With HSE06 ΔSCF on r2SCAN+rVV10 geometries, we obtain for an N atom (in C2H7NSi; bonded to 2 C and Si; accepting an H bond from O) of the adsorbed product of the step O-H* + O-SiH(NMe2)2* → (O)2SiH(NMe2)* + HNMe2 (earlier: SiH(NMe2)3 binds at O-H and loses NMe2 as HNMe2) on OH-terminated amorphous InGaZnO4 (6.9 OH nm⁻²) (surface coverage 0.86 nm⁻²) (remark: its lab check passed, but had no case like this; one small patch, and a learned potential made the glass; the surface is metastable, as it has a lower form; the product may have lower forms) an EB(N 1s) (adsorbate-free surface E_vac = 0, calibrated to one experimental line) of 403.14 eV.
Calculations on a surface N atom (bonded to H and Si, and to Ta of the adsorbate; accepting an H bond from N, donating an H bond to N; level with the adsorbate-free surface's top heavy atom) beside the adsorbed product of the step N-Ta(NtBu)(NEt2)2* + NH3 → N-Ta(NtBu)(NH2)(NEt2)* + HNEt2 (earlier: Ta(NtBu)(NEt2)3 binds at N-H and loses NEt2 as HNEt2) on β-Si3N4(0001) termination carrying 6.0 NH2 + 6.0 NH per nm² (surface coverage 0.67 nm⁻²) with r2SCAN ΔSCF on r2SCAN+rVV10 geometries (remark: its lab check passed, but had no case like this; the product may have lower forms) yield an EB(N 1s) (adsorbate-free surface E_vac = 0, calibrated to one experimental line) of 400.78 eV, a N 1s binding energy shift relative to the substrate peak of 0.36 eV, a N 1s BE shift from the substrate line (initial-state part only) of 0.40 eV and a core-hole screening contribution to the N 1s BE shift relative to the substrate signal of -0.04 eV.
With HSE06 ΔSCF on r2SCAN+rVV10 geometries, we obtain for an N atom (in C2H6N; bonded to 2 C, and to Si of the surface) of reacted Ti(NMe2)4 (split into C6H18FN3Ti (with F from the slab, with no bond to the surface) and C2H6N (on Si)) on (2×1)-reconstructed Si(100) surface with each dimer atom capped by one F (surface coverage 0.85 nm⁻²) (remark: its lab check passed, but had no case like this; other products may be lower) an EB(N 1s) (adsorbate-free surface E_vac = 0, calibrated to one experimental line) of 404.27 eV.
With PBEsol ΔSCF on r2SCAN+rVV10 geometries, we obtain for a surface N atom (bonded to 3 Ga, and to Al of the adsorbate; 0.1 Å above the adsorbate-free surface's top heavy atom) beside reacted AlMe2(OiPr) (split into C4H10AlO (on Ga and N) and CH3 (on Ga)) on clean (10-10) surface of GaN (surface coverage 1.01 nm⁻²) (remark: its lab check passed, but had no case like this; other products may be lower) an EB(N 1s) (adsorbate-free surface E_vac = 0, calibrated to one experimental line) of 402.21 eV and a N 1s binding energy shift relative to the substrate peak of 0.13 eV.
With PBEsol ΔSCF on r2SCAN+rVV10 geometries, we obtain for an N atom (in C8H24N4Ta; bonded to 2 C and Ta; N-C 1.45 Å, N-Ta 1.95 Å) of the adsorbed product of the step Ge-H* + Ta(NMe2)5 → Ge-Ta(NMe2)4* + HNMe2 on (2×1)-reconstructed Ge(100) surface with each dimer atom capped by one H (surface coverage 0.78 nm⁻²) (remark: its lab check passed, but had no case like this; the product may have lower forms; less sure, as electrons probably drifted into a level that the hole pulls down) an EB(N 1s) (adsorbate-free surface E_vac = 0, calibrated to one experimental line) of 403.77 eV.
With RPBE ΔSCF on r2SCAN+rVV10 geometries, we obtain for an N atom (bonded to 2 C and Sn; one of 2 alike) of intact adsorbed Sn(NMe2)4 on bare NiSi (010) substrate (Pnma axes, b < a, c) (surface coverage 0.44 nm⁻²) (remark: its lab check passed, but had no case like this; the thin slab distorts; the surface is metastable, as it has a lower form; at best metastable, as a reacted form is lower) an EB(N 1s) (EF = 0, calibrated to one experimental line) of 397.20 eV.
Calculations on a surface N atom (bonded to H and 3 Ti, and to Al of the adsorbate; 0.2 Å above the adsorbate-free surface's top heavy atom) beside the adsorbed product of the step N-H* + AlMe2(OiPr) → N-AlMe(OiPr)* + CH4 on (111) surface of TiN with a full NH overlayer where the next nitrogen layer would lie (surface coverage 1.08 nm⁻²) with RPBE ΔSCF on r2SCAN+rVV10 geometries (remark: its lab check passed, but had no case like this; an idealized termination; the product may have lower forms) yield an EB(N 1s) (EF = 0, calibrated to one experimental line) of 397.11 eV and a N 1s binding energy shift relative to the substrate peak of -0.11 eV.
With r2SCAN ΔSCF on r2SCAN+rVV10 geometries, we obtain for an N atom (bonded to C and Ta) of intact adsorbed Ta(NtBu)(NEt2)3 on bare (0001) surface of α-Al2O3 (surface coverage 0.73 nm⁻²) (remark: its lab check passed, but had no case like this; partly dissociated, with a bond stretched by over 18%) an EB(N 1s) (adsorbate-free surface E_vac = 0, calibrated to one experimental line) of 402.25 eV.
With HSE06 ΔSCF on r2SCAN+rVV10 geometries, we obtain for an N atom (bonded to 2 C, and to Hf of the surface) of intact adsorbed pyridine on surface-hydroxylated m-HfO2(001) (7.6 OH_br/nm²) (surface coverage 0.95 nm⁻²) (remark: its lab check passed, but had no case like this) an EB(N 1s) (adsorbate-free surface E_vac = 0, calibrated to one experimental line) of 405.03 eV.
Calculations on an N atom (in C4H12N2Si; bonded to 2 C and Si) of reacted SiH(NMe2)3 (split into C4H12N2Si (on Ga and O), H (on Ga) and C2H6N (on Ga)) on β-Ga2O3 (010) surface without adsorbates (surface coverage 0.73 nm⁻²) with PBEsol ΔSCF on r2SCAN+rVV10 geometries (remark: its lab check passed, but had no case like this; the surface is metastable, as it has a lower form; other products may be lower) yield an EB(N 1s) (adsorbate-free surface E_vac = 0, calibrated to one experimental line) of 404.72 eV.
Calculations on an N atom (in C4H12N2Sn; bonded to 2 C and Sn) of reacted Sn(NMe2)4 (split into C4H12N2Sn (on Al and N), C2H6N (on Al and N) and C2H6N (on Al)) on clean (10-10) surface of AlN (surface coverage 0.59 nm⁻²) with r2SCAN ΔSCF on r2SCAN+rVV10 geometries (remark: its lab check passed, but had no case like this; other products may be lower) yield an EB(N 1s) (adsorbate-free surface E_vac = 0, calibrated to one experimental line) of 402.02 eV, a N 1s binding energy shift relative to the substrate peak of 0.91 eV, a N 1s BE shift from the substrate line (initial-state part only) of 0.48 eV and a core-hole screening contribution to the N 1s BE shift relative to the substrate signal of 0.43 eV.
With LAK ΔSCF on r2SCAN geometries, we obtain for an N atom (bonded to 6 Ti at 2.05 to 2.20 Å; bonded to the added Ti; in the electrode's outer plane) at Ti on Hf's site (2.1 Å into the amorphous HfO2 from the electrode's outer plane) in a stack of amorphous HfO2 between TiN(001) electrodes (remark: atoms' shifts narrowly missed their lab check; one small model of the interface; the stack has a lower, rebuilt form) a N 1s core-electron binding energy (CEBE) from the Fermi level, with one-line calibration to experiment of 397.30 eV and a shift in the nitrogen 1s binding energy from its average in the interior of the electrode in the structure without the defect of 0.24 eV.
With r2SCAN ΔSCF on r2SCAN+rVV10 geometries, we obtain for an N atom (in C8H24N4Ta; bonded to 2 C and Ta) of the adsorbed product of the step Ta(NMe2)5 → Ta(NMe2)4* + NMe2* on bare anatase-phase TiO2 (101) substrate (surface coverage 0.86 nm⁻²) (remark: its lab check passed, but had no case like this; the product may have lower forms) an EB(N 1s) (adsorbate-free surface E_vac = 0, calibrated to one experimental line) of 403.93 eV.
With PBEsol ΔSCF on r2SCAN+rVV10 geometries, we obtain for an N atom (bonded to 2 C and Si) of intact adsorbed SiH3(NiPr2) on clean cubic TaN(100) in a distorted geometry (surface coverage 0.65 nm⁻²) (remark: its lab check passed, but had no case like this; the thin slab distorts; the surface is metastable, as it has a lower form; the slab is probably too thin, so it may be 0.4 eV off; at best metastable, as a reacted form is lower; the hole is probably overscreened in this small cell) an EB(N 1s) (EF = 0, calibrated to one experimental line) of 399.09 eV and a N 1s binding energy shift relative to the substrate peak of 0.45 eV.
Calculations on an N atom (in C8H23N4Ta; bonded to 2 C and Ta; accepting an H bond from O; one of 3 alike) of the adsorbed product of the step O-Ta(NMe2)4* + H → O-Ta(NMe2)3(NMeCH2)* + H2 (earlier: Ta(NMe2)5 binds at O-H and loses NMe2 as HNMe2) on (101) surface of α-cristobalite SiO2 with a single-silanol density of 4.9 nm⁻² (surface coverage 0.61 nm⁻²) with HSE06 ΔSCF on r2SCAN+rVV10 geometries (remark: its lab check passed, but had no case like this; the product may have lower forms) yield an EB(N 1s) (adsorbate-free surface E_vac = 0, calibrated to one experimental line) of 403.56 eV.
With r2SCAN ΔSCF on r2SCAN+rVV10 geometries, we obtain for an N atom (in C2H6N; bonded to 2 C, and to 2 Ir of the surface) of the adsorbed product of the step Ti(NMe2)4 → Ti(NMe2)3* + NMe2* on clean Ir(111) (surface coverage 0.98 nm⁻²) (remark: its lab check passed, but had no case like this; the product may have lower forms) an EB(N 1s) (EF = 0, calibrated to one experimental line) of 398.65 eV.
With PBEsol ΔSCF on r2SCAN+rVV10 geometries, we obtain for an N atom (in C9H17N2Zr; bonded to 2 C and Zr, and to In of the surface) of the adsorbed product of the step O-H* + ZrCp(NMe2)3 → O-Zr(C5H5)(NMe2)2* + HNMe2 on hydroxylated (111) surface of bixbyite-type In2O3 with a bridging OH coverage of 3.4 nm⁻² (surface coverage 0.56 nm⁻²) (remark: its lab check passed, but had no case like this; the product may have lower forms) an EB(N 1s) (adsorbate-free surface E_vac = 0, calibrated to one experimental line) of 402.86 eV.
With RPBE ΔSCF on r2SCAN+rVV10 geometries, we obtain for an N atom (in C2H6N; bonded to 2 C, and to 2 W of the surface) of the adsorbed product of the step SiMe3(NMe2) → SiMe3* + NMe2* on W(110), with half a layer of O in threefold hollows (2×1) (coverage 0.88 per nm²) (remark: its lab check passed, but had no case like this; the product may have lower forms) an EB(N 1s) (EF = 0, calibrated to one experimental line) of 398.54 eV.
With LAK ΔSCF on r2SCAN geometries, we obtain for an added N atom (bonded to 1 N at 1.36 Å, 2 Ti at 2.00 to 2.03 Å and 1 Zr at 2.35 Å; 0.7 Å outside the electrode's outer plane) at N on O's site (0.7 Å outside the electrode's outer plane) in a stack of MIM structure with a monoclinic ZrO2(010) dielectric, TiN(001) electrodes and 5.5 × 10¹⁴ cm⁻² of excess O (remark: atoms' shifts narrowly missed their lab check; one small model of the interface; includes a wider rearrangement of the stack; atoms move off their sites) a N 1s core-electron binding energy (CEBE) from the Fermi level, with one-line calibration to experiment of 397.41 eV and a shift in the nitrogen 1s binding energy from its average in the interior of the electrode in the structure without the defect of 0.30 eV.
With HSE06 ΔSCF on r2SCAN+rVV10 geometries, we obtain for an N atom (bonded to C and N, and to Zr of the surface) of intact adsorbed 1,2,4-triazole on hydroxylated monoclinic ZrO2(-111), with 4.5 bridging OH per nm² (coverage 0.75 per nm²) (remark: its lab check passed, but had no case like this) an EB(N 1s) (adsorbate-free surface E_vac = 0, calibrated to one experimental line) of 405.19 eV.
Calculations on an N atom (bonded to C and W, and to Mo of the surface; one of 2 alike) of intact adsorbed W(NtBu)2(NMe2)2 on clean Mo(110) (surface coverage 0.65 nm⁻²) with RPBE ΔSCF on r2SCAN+rVV10 geometries (remark: its lab check passed, but had no case like this; partly dissociated, with a bond stretched by over 18%; at best metastable, as a reacted form is lower) yield an EB(N 1s) (EF = 0, calibrated to one experimental line) of 396.98 eV.
Calculations on an N atom (bonded to 3 Co of the surface) of adsorbed atomic N on clean Co(0001) (surface coverage 1.19 nm⁻²) with r2SCAN ΔSCF on r2SCAN+rVV10 geometries yield an EB(N 1s) (EF = 0, calibrated to one experimental line) of 396.21 eV.